niobium oxyphosphate (NbPO5) (P4/nmm), (100) facet, film 9.7 angstroms in thickness
functional: PBEsol
electron affinity χ: 5.30 eV

ordered LiTa0.5Nb0.5O3 (R3), neutral Nb-on-Ta antisite, supercell size: 40 atoms
functional: PBEsol
average outward displacement of the defect's nearest neighbors: -0.003 Å
maximum atomic displacement in the host lattice: 0.028 Å

GeS2, sheet
functional: LDA
electron affinity χ: 3.84 eV

ZrTaIr2Si2 (Pmn21), (100) facet, film 7.7 angstroms in thickness
functional: LDA
remark: doubtful: it includes the strain energy of another functional's geometry
surface formation energy: 3.23 J/m2

MoSi5C6 (Cm), P replacing C (site 6 of 6), 1 in every 18 substituted
functional: RPBE
near-Fermi-level density of states (DOS, window half-width ≈ 0.4 eV): 0.150 states/eV per atom

Ti2InC (P63/mmc), neutral Ti-on-In antisite, 32-atom cell, from the pure elements
functional: MACE-MPA-0 (machine-learned potential)
defect formation energy: 0.88 eV

ordered GaAs0.75P0.25 (P-43m), Si replacing P, 1 in every 4 substituted
functional: PBE
remark: doubtful
energy of substitution: 1.34 eV

ordered PbGeS0.5SeTe0.5, 2D sheet
functional: PBE
heat of formation: -0.24 eV/atom

Zr3CN2 (P6322)
functional: PBEsol
heat of formation: -1.51 eV/atom

ordered AlP0.5Sb0.5 (R3m), (11-20) facet, film 6.2 angstroms in thickness
functional: PW91
work function φ: 4.99 eV

Ti2TaPd3Si3 (Amm2)
functional: SevenNet-0 (machine-learned potential)
B_0: 162 GPa

zirconium silicon sulfide (ZrSiS) (P4/nmm), Se replacing S, 1 in every 8 substituted
functional: PBE
unit cell dimension a: 3.567 Å
unit-cell parameter c: 8.182 Å
average distance from the dopant site to its 5 nearest neighbors: 2.761 Å
ΔV/V (per-atom volumes): 1.188 %

barium peroxide (BaO2) (Pnma), neutral O vacancy (site 1 of 2), O-rich case, periodic cell with 24 atoms
functional: r2SCAN
defect formation energy: 0.66 eV

ordered InSe0.5S0.5 (P3m1), 2D sheet, layer count 3
functional: GLLB-SC
conduction-band effective mass: 0.19 m_e

rock-salt VC (Fm-3m), (001) surface, 16.6 Å film
functional: SevenNet-l3i5 (machine-learned potential)
surface formation energy: 1.48 J/m2
measured: VC (Fm-3m): mean surface energy = 1.35 J/m²

half-Heusler hafnium nickel tin, (110) facet, film 8.6 angstroms in thickness
functional: r2SCAN
average nearest-neighbor distance: 2.539 Å
film thickness (nucleus to nucleus): 6.815 Å
shortest interatomic distance: 2.457 Å